{"formula": "Y5NiIr4", "sg": "P4/mmm", "xc": "r2SCAN", "density of states at the Fermi level with spin-orbit coupling [per eV per atom]": 0.44, "E_coh (SOC) [eV atom⁻¹]": 5.79}
{"formula": "trigonal Mo4W2Nb3", "sg": "P-3m1", "xc": "r2SCAN", "density of states at the Fermi level with spin-orbit coupling [per eV per atom]": 0.45}